Simulation summary

According to r2SCAN on r2SCAN+rVV10 geometries, a free-standing (-111) slab of monoclinic (P21/c) Hf0.5Zr0.5O2 with 5 cation layers (Hf planes alternating with Zr planes, H2O coverage: 1 per 44 Å² cell on each face) (remark: the same calculation in r2SCAN+rVV10 missed its lab check) has a surface energy (mean of both faces, relative to the crystal and free H2O at 0 K) of 0.65 J/m2 and an energy change from the bare film (per H2O taken up, negative if favorable) of -1.494 eV. According to r2SCAN+rVV10, a free-standing ZrO2 slab (parent phase: polar orthorhombic Pca21, orientation: (011), cation layers: 8) (c as polar axis, N and F replacing O on the (+) and (−) surfaces respectively, 1 each per 38 Å² cell) (remark: not checked against measurements) has a surface energy (mean of both faces, relative to the crystal and free HF and NH3 and H2O at 0 K) of 1.95 J/m2, an energy relative to the bulk monoclinic (P21/c) phase and free HF and NH3 and H2O at 0 K of 611.2 meV per cation, an energy of the crystal that it was cut from relative to the bulk monoclinic (P21/c) phase of 34.8 meV per cation and a vacuum level at the polarization's positive face minus that at its negative face of -0.03 eV.